* Zr2TiNi4P4 (space group Pm): r2SCAN C46 -1.9 GPa
* CaLaSbTe (space group R3m): r²SCAN+rVV10 C11 84.4 GPa, C12 24.9 GPa, C13 31.9 GPa, C33 69.4 GPa, C44 35.3 GPa, C14 11.4 GPa
* NbCl5 (space group P2_1/c): r²SCAN+rVV10 C11 20.2 GPa, C12 9.1 GPa, C13 7.1 GPa, C22 18.8 GPa, C23 9.4 GPa, C33 20.9 GPa
* La2InGe (space group Amm2): r2SCAN C44 28.7 GPa, C55 26.8 GPa, C66 59.9 GPa
* SrH4P2O6 (space group P-1): r²SCAN+rVV10 C45 -2.7 GPa, C46 0.2 GPa, C56 -0.8 GPa
* BaSrPt (space group C2/m): r²SCAN+rVV10 C11 23.3 GPa, C12 14.0 GPa, C13 13.0 GPa, C22 39.6 GPa, C23 9.2 GPa, C33 35.1 GPa
* CoRu2Ir9 (space group P4/mmm): r2SCAN C11 586 GPa, C12 233 GPa, C13 233 GPa, C33 584 GPa, C44 271 GPa, C66 268 GPa
* TlFe2Br8 (space group C2/m): r²SCAN+U+rVV10 C44 3.7 GPa, C55 4.4 GPa, C66 5.1 GPa, C15 -3.6 GPa, C25 0.1 GPa, C35 2.0 GPa